Simulation summary

bare Cu(111), tricarbonyl(1,3-cyclohexadiene)ruthenium adsorbed on a full inhibitor layer of butanethiol (bound by BuSH → C4H9S* + ½ H2; 6.1 per nm²), less one molecule per cell,, 1.48 nm² cell | rev-vdW-DF2//r²SCAN+rVV10 (remark: not checked against measurements) | ΔE_ads for the molecularly adsorbed state (negative = stable): -0.50 eV
TiN(111), with a full layer of O in the places of the next N, and H on one O in three, carrying the product of Ru(chd)(CO)3 → Ru(chd)(CO)2* + CO, H2 adsorbed, surface cell area 0.93 nm² | RPBE//r²SCAN+rVV10 (remark: not checked against measurements) | ΔE_ads for the molecularly adsorbed state (negative = stable): 0.00 eV
amorphous HfO2 with 6.7 OH per nm², HfCl4 adsorbed on a full inhibitor layer of benzotriazole (bound by benzotriazole + OH* → C6H4N3* + H2O; 4.2 per nm²), less one molecule per cell,, 1.19 nm² cell | optB88-vdW//r²SCAN+rVV10 (remark: not checked against measurements; it binds more strongly between the inhibitors; one patch of a glass that a learned potential made) | ΔE_ads for the molecularly adsorbed state (negative = stable): -1.17 eV
bare tungsten(110), dichlorobis(cyclopentadienyl)hafnium adsorbed on a full inhibitor layer of butanethiol (bound by BuSH → C4H9S* + ½ H2; 6.1 per nm²), less one molecule per cell,, surface cell area 1.48 nm² | r²SCAN+rVV10 (remark: not checked against measurements; the reference layer relaxed to a lower form) | ΔE_ads for the molecularly adsorbed state (negative = stable): -0.63 eV
α-cristobalite SiO2(101) slab terminated by single silanols at a coverage of 4.9 nm⁻², Mo(CO)6 adsorbed, surface cell area 1.63 nm² | r²SCAN+rVV10 (remark: not checked against measurements) | ΔE_ads for the molecularly adsorbed state (negative = stable): -0.55 eV
bare Ru(0001), (cyclopentadienyl)tris(dimethylamido)hafnium adsorbed on a full inhibitor layer of 1-octanethiol (bound by OctSH → C8H17S* + ½ H2; 5.7 per nm²), 1.57 nm² cell | rev-vdW-DF2//r²SCAN+rVV10 (remark: not checked against measurements) | ΔE_ads for the molecularly adsorbed state (negative = stable): -0.44 eV
Cl-capped silicon (100)-(2×1) surface, one Cl on each atom of the dimers, (1-ethyl-1,4-cyclohexadiene)(ethylbenzene)ruthenium adsorbed, surface cell area 1.18 nm² | optB88-vdW//r²SCAN+rVV10 (remark: not checked against measurements; an electron probably moves on adsorption; crowded by its periodic images) | ΔE_ads for the molecularly adsorbed state (negative = stable): -0.97 eV
amorphous Si3N4, surface groups: 4.3 NH2/nm² + 4.3 NH/nm², H2O adsorbed on a full inhibitor layer of 1,2,4-triazole (bound by triazole + NH2* → C2H2N3* + NH3; 3.4 per nm²), surface cell area 1.16 nm² | rev-vdW-DF2//r²SCAN+rVV10 (remark: r2SCAN+rVV10 missed its lab check on layers' densities and losses; one patch of a glass that a learned potential made; the slab has a lower form) | ΔE_ads for the molecularly adsorbed state (negative = stable): -0.71 eV